mBEEF run on Mo1 Sn2 (I4/mcm) finished: theoretical band gap = 0.00 eV
LAK run on ordered Sc0.5Ga0.5N (P2/m) finished: theoretical band gap = 1.95 eV
HISS run on B2 CoFe (Pm-3m), under biaxial strain of +1.2% in the (110) plane finished: theoretical band gap = 0.00 eV [measured: unstrained CoFe (phase not stated): band gap = 0 eV (metallic, no gap)]
HSE06+D3(BJ) run on Ag1 As1 Ba4 (P2/m) finished: theoretical band gap = 0.00 eV
DFT-HSE06 run on Au1 Zn4 Zr1 (P6/mmm) finished: theoretical band gap = 0.00 eV
DFT-HSE06 run on O6 Ta1 Y1 Zr1 (P42nm), at the lattice parameters of ScZrTaO6 finished: theoretical band gap = 5.18 eV
DFT-PBEsol run on Se3 W1 (Pm-3m), under biaxial strain of +2.4% in the (001) plane finished: theoretical band gap = 0.00 eV
DFT-r2SCAN run on H6 Mn1 Na3 (R-3), under biaxial strain of -3.6% in the (11-20) plane finished: theoretical band gap = 0.55 eV
DFT-HSE06 run on Ba2 Ga1 Zn3 (Pmm2) finished: theoretical band gap = 0.00 eV
DFT-HSE06 run on Au3 Mo1 (Pmmn) finished: theoretical band gap = 0.00 eV
DFT-PBEsol run on In1 Sn2 (C2/m) finished: theoretical band gap = 0.00 eV
DFT-HSE06 run on Al1 In3 N6 Sc2 (Cmmm) finished: theoretical band gap = 1.82 eV
HSE06+D3(BJ) run on Al4Se3S3 (Cm), -0.5% uniaxial strain along [001] finished: theoretical band gap = 2.22 eV
DFT (LDA) run on Cu1 Ga1 Hg2 S1 Te3 (P1) finished: theoretical band gap = 0.00 eV
TASK run on ordered In0.25Ga0.75Sb0.5As0.5 (Pmm2) finished: theoretical band gap = 0.38 eV
DFT-HSE06 run on B2 Hf1 O6 Pb1 (R-3) finished: theoretical band gap = 5.61 eV